First-principles data

Formula; Symmetry; Case; Functional; Remark; Result
BaPt₃; #166; -; r2SCAN+SOC; doubtful: it includes the strain energy of another functional's geometry; ΔE_f -0.68 eV/atom
CuCoAs; P4/nmm; -; PBEsol; -; "unit-cell parameter a 3.684 angstrom; lattice constant c 5.639 angstrom"
Mg₆LaIn₂; #123; Cd-for-In substitution, 1 out of 8; r²SCAN; -; "unit-cell parameter a 4.626 angstrom; lattice constant c 10.42 angstrom; average distance from the dopant site to its 5 nearest neighbors 2.803 angstrom; relative change in volume per atom -0.272 %"
Ta₂NbMoCo₂; #42; -; r2SCAN+rVV10; -; electronic DOS in a window of about ±0.4 eV centered on the Fermi energy 0.880 states/eV per atom
Hf₂TiCrC₄ (010) surface; #12; 6.3 Å thick film; r²SCAN; doubtful; work function 3.52 eV
TaNb₄Ga₃ (101) surface; #140; 6.8 Å thick film; PET-OMAD-S (machine-learned potential); -; surface formation energy 2.21 J m-2
KO₂Cl; #63; Te-for-Cl substitution, 1 out of 8; r2SCAN+D3(BJ)-ATM; -; theoretical occupied-unoccupied gap 0.852 eV
SrCaAuAg; -; (110) film, about 8 Å thick, with Cu for the outermost Ag; HISS; -; theoretical E_g 0.00 eV
W2TiMoTe8; P1; neutral W vacancy, 24-atom cell; LDA; -; electronic DOS in a window of about ±0.4 eV centered on the Fermi energy 0.715 states/eV per atom
AgSCO₃F₃; #148; isolated sheet, layer count 2; TASK; -; electron affinity χ 2.72 eV
CaLaCuTe3; P21/m; -; HSE03; -; theoretical minimum direct energy gap 0.990 eV
HfSnSSe₃; -; neutral Se vacancy defect (site 3 of 3) in a sheet, supercell of 24 atoms; HSE06; -; "distance between the outermost atomic planes 3.415 angstrom; average outward displacement of the defect's nearest neighbors 0.208 angstrom; maximum displacement of a host atom from its unrelaxed position 0.569 angstrom"
ordered Rb₀.₅K₀.₅MgBi; #99; neutral Mg vacancy defect, 24 atoms per supercell, pure elements as reference; LDA; doubtful: it includes the strain energy of another functional's geometry; E_form 2.23 eV
HfRhNi4; F-43m; Ag substituting for Rh, 1 in 4; HSE06; -; electronic DOS in a window of about ±0.4 eV centered on the Fermi energy 0.583 states/eV per atom
TaNi5; C2/m; (100) surface, 15.2 Å film; OFR2; -; electronic DOS in a window of about ±0.2 eV centered on the Fermi energy 0.929 states/eV per atom
CaHOF (100) surface; #31; 10.6 Å thick film; PBEsol; -; electron affinity χ 1.48 eV
V₂MoMn; -; (110) slab, with a thickness of about 8 Å; r²SCAN; -; electronic DOS in a window of about ±0.2 eV centered on the Fermi energy 0.975 states/eV per atom
V₅Rh₄Pd; #123; -; TPSS; -; electronic DOS in a window of about ±0.4 eV centered on the Fermi energy 1.050 states/eV per atom
ordered Cd₀.₂₅Hg₀.₇₅S₀.₇₅Se₀.₂₅; #160; Al-for-Hg substitution (next to 1 S and 3 Se), 1 out of 12; r²SCAN; -; "unit-cell parameter a 4.229 angstrom; lattice constant c 41.29 angstrom; average distance from the dopant site to its 4 nearest neighbors 2.394 angstrom; relative change in volume per atom -0.707 %"
ordered Sn₀.₂Ge₀.₈S₀.₂Se₀.₈; #160; Pb-for-Sn substitution, 1 out of 4; MACE-MPA-0 (machine-learned potential); -; substitutional energy -0.21 eV
ordered TlAl₀.₅Ga₀.₅Se₂; #121; -; PBEsol+D3; doubtful: the cell and its end members may not have kept one structure; formation energy referenced to the I4/mcm phases of TlGaSe₂ and TlAlSe₂ 0.823 meV atom⁻¹
ordered Mg₀.₂₅Cd₀.₂₅Zn₀.₅S; #121; Al-for-Zn substitution, 1 out of 8; HSE06; doubtful: it includes the strain energy of another functional's geometry; substitutional energy 1.20 eV
Sr₃Hg₂Sn₂; #71; -; PBEsol; -; "unit-cell parameter a 4.300 angstrom; lattice constant b 4.848 angstrom; lattice constant c 21.00 angstrom; mass density 6.839 g/cc; mean nearest-neighbor separation 3.084 angstrom; average distance from Sn to its 2 nearest neighbors 2.920 angstrom"
MoRu2; P63/mmc; (0001) surface, 19.6 Å film; WC; -; electronic DOS in a window of about ±0.2 eV centered on the Fermi energy 1.033 states/eV per atom